First-principles data

When Fm-3m TaC(100) on Fm-3m ZrO2(111) is calculated with r2SCAN+rVV10 with HSE06 band edges (remark: this method failed a lab check: a barrier's change between two metals on one substrate), the Schottky barrier to the conduction band is 1.09 eV and the Schottky barrier to the valence band is 3.91 eV.
We ran r2SCAN+rVV10 with dielectric-dependent hybrid r2SCAN band edges on MgGeP2(001) [I-42d] on top of AlInAs2(001) [P-4m2] [zincblende (100)] (remark: not checked against measurements) and found that its valence band step from AlInAs2 to MgGeP2 is -0.52 eV and its conduction band step from AlInAs2 to MgGeP2 is 0.16 eV.